| Formula | Symmetry | System | Theory | Remark | Result |
|---|---|---|---|---|---|
| MgPd<sub>2</sub>PtO<sub>6</sub> | Cmmm, #65 | N<sub>O</sub> defect, lattice site 8p, (x, y, z) = (0.21, 0.37, 0) | r²SCAN with HSE06 band edges | - | unpaired electrons (charge 0) 1; unpaired electrons (charge -1) 0.00 |
| RuAsP | Pmn2<sub>1</sub>, #31 | V<sub>As</sub> defect | r²SCAN with HSE06 band edges | - | unpaired electrons (charge +1) 0.00; unpaired electrons (charge 0) 1; unpaired electrons (charge -1) 0.00 |
| C<sub>2</sub>H<sub>10</sub>N<sub>2</sub>O<sub>6</sub>P<sub>2</sub>Zn<sub>2</sub> | P2<sub>1</sub>/c, #14 | V<sub>P</sub> defect | r²SCAN+rVV10 with HSE06 band edges | - | unpaired electrons (charge +2) 1; unpaired electrons (charge +1) 0.00; unpaired electrons (charge 0) 1; unpaired electrons (charge -1) 0.00; unpaired electrons (charge -2) 1; unpaired electrons (charge -3) 0.00 |
| Mg<sub>8</sub>B<sub>5</sub>N<sub>10</sub>I | Imma, #74 | N<sub>B</sub> defect, 8h site at (0, 0.04, 0.65) | r²SCAN with HSE06 band edges | further charges may be stable | unpaired electrons (charge +2) 0.00; unpaired electrons (charge +1) 1; unpaired electrons (charge 0) 0.00 |
| Cd<sub>3</sub>ZnTe<sub>4</sub> | I-42m, #121 | Te<sub>Zn</sub> defect | r²SCAN+rVV10 with HSE06 band edges | further charges may be stable | unpaired electrons (charge +2) 0.00; unpaired electrons (charge +1) 1; unpaired electrons (charge 0) 0.00; unpaired electrons (charge -2) 0.00 |
| silver tetrachloroaurate (AgAuCl<sub>4</sub>) | C2/c, #15 | Li<sub>i</sub> defect | r²SCAN+rVV10 with HSE06 band edges | further charges may be stable | unpaired electrons (charge +1) 0.00; unpaired electrons (charge 0) 1 |
| half-Heusler ScPdSb | - | N<sub>Sb</sub> defect | r²SCAN with HSE06 band edges | further charges may be stable | unpaired electrons (charge -1) 1; unpaired electrons (charge -2) 0.00 |
| fibrous red P | P-1 | O on P's site, site 2i at 0.04 0.1 0.35 | r²SCAN+rVV10 with HSE06 band edges | - | unpaired electrons (charge +1) 0.00; unpaired electrons (charge 0) 1; unpaired electrons (charge -1) 0.00 |
| delafossite CuScO2 | R-3m | N on O's site | r²SCAN with HSE06 band edges | further charges may be stable | unpaired electrons (charge 0) 1; unpaired electrons (charge -1) 0.00 |
| ZnBe<sub>3</sub>Se<sub>4</sub> | P-43m, #215 | Ce<sub>Zn</sub> defect | r²SCAN with HSE06 band edges | - | unpaired electrons (charge +2) 0.00; unpaired electrons (charge +1) 1; unpaired electrons (charge 0) 2 |
| Ba2Y(CO3)2F3 | Pbcn | N on O's site, site 8d at 0.2 0.12 0.86 | r²SCAN with HSE06 band edges | - | unpaired electrons (charge +1) 0.00; unpaired electrons (charge 0) 1; unpaired electrons (charge -1) 0.00 |
| Cs<sub>2</sub>CdSn<sub>3</sub>Se<sub>8</sub> | P2<sub>1</sub>2<sub>1</sub>2<sub>1</sub>, #19 | Cs<sub>Cd</sub> defect | r²SCAN+rVV10 with HSE06 band edges | - | unpaired electrons (charge +3) 0.00; unpaired electrons (charge +1) 0.00; unpaired electrons (charge 0) 1; unpaired electrons (charge -1) 0.00 |
| K<sub>2</sub>AlF<sub>5</sub>·H<sub>2</sub>O | Cmcm, #63 | Si<sub>Al</sub> defect | r²SCAN with HSE06 band edges | - | unpaired electrons (charge +1) 0.00; unpaired electrons (charge 0) 1; unpaired electrons (charge -1) 0.00 |
| Hf3ZrO8 | P-1 | Al on Zr's site | r²SCAN with HSE06 band edges | - | unpaired electrons (charge +1) 0.00; unpaired electrons (charge 0) 1; unpaired electrons (charge -1) 0.00 |
| half-Heusler ScNiBi | F-43m | O on Bi's site | r²SCAN with HSE06 band edges | further charges may be stable | unpaired electrons (charge -2) 1; unpaired electrons (charge -3) 0.00 |
| Ca2Sb2O7 | Imma | Sb vacancy, site 4d at 0.25 0.25 0.75 | r²SCAN with HSE06 band edges | - | unpaired electrons (charge -1) 0.00; unpaired electrons (charge -2) 1; unpaired electrons (charge -4) 1; unpaired electrons (charge -5) 0.00 |
| TeSeO<sub>4</sub> | Cc, #9 | V<sub>O</sub> defect, 4a site at (0.5, 0.25, 0.82) | r²SCAN with HSE06 band edges | - | unpaired electrons (charge +2) 0.00; unpaired electrons (charge +1) 1; unpaired electrons (charge 0) 0.00; unpaired electrons (charge -1) 1; unpaired electrons (charge -2) 0.00 |
| SnS2 | Fd-3m | O on S's site | r²SCAN with HSE06 band edges | - | unpaired electrons (charge +2) 0.00; unpaired electrons (charge +1) 1; unpaired electrons (charge 0) 0.00 |
| CdZnSi2P4 | I-4 | Fe on Zn's site | r²SCAN with HSE06 band edges | - | unpaired electrons (charge +1) 5; unpaired electrons (charge 0) 4; unpaired electrons (charge -1) 3 |
| Sr<sub>4</sub>CaO<sub>5</sub> | I4/m, #87 | Cr<sub>Ca</sub> defect | r²SCAN with HSE06 band edges | further charges may be stable | unpaired electrons (charge +4) 0.00; unpaired electrons (charge +3) 1; unpaired electrons (charge +2) 2; unpaired electrons (charge +1) 3; unpaired electrons (charge 0) 4 |
| Ca<sub>2</sub>Ge<sub>7</sub>O<sub>16</sub> | P-4b2, #117 | Al<sub>Ge</sub> defect, Wyckoff site 4g, x = 0.37, y = 0.87, z = 0 | r²SCAN with HSE06 band edges | - | unpaired electrons (charge +1) 2; unpaired electrons (charge 0) 1; unpaired electrons (charge -1) 0.00 |
| magnesium orthovanadate (Mg<sub>3</sub>V<sub>2</sub>O<sub>8</sub>) | R-3m, #166 | Mo<sub>V</sub> defect | r²SCAN with HSE06 band edges | - | unpaired electrons (charge +1) 0.00; unpaired electrons (charge 0) 1 |
| BaZn<sub>3</sub>Sn<sub>4</sub>O<sub>12</sub> | Im-3, #204 | Zn<sub>Sn</sub> defect | r²SCAN with HSE06 band edges | - | unpaired electrons (charge +2) 2; unpaired electrons (charge 0) 2; unpaired electrons (charge -1) 1; unpaired electrons (charge -2) 0.00 |
| MgSnAsP | I2<sub>1</sub>2<sub>1</sub>2<sub>1</sub>, #24 | O<sub>P</sub> defect | r²SCAN+rVV10 with HSE06 band edges | - | unpaired electrons (charge +1) 0.00; unpaired electrons (charge 0) 1; unpaired electrons (charge -1) 0.00 |